First-principles data

Q: What does rev-vdW-DF2 give for the band of the C-C stretch of CH bonded to two C and Ru (mixed with the bend of CH bonded to two C and Ru; the higher in wavenumber of 2 such; 2 modes per cell) at the reacting site before the step O-Ru(C5H5)(CO)2* + H2O → O-Ru(OH)(CO)2* + CpH (earlier: RuCpEt(CO)2 binds at O-H and loses Et as C2H6) on α-cristobalite SiO2(101) with 4.9 single silanols per nm² (1.6 nm² cell) (remark: such values missed their lab check in r2SCAN+rVV10)?
A: The intensity-weighted band centre (harmonic) is 1346 cm^-1.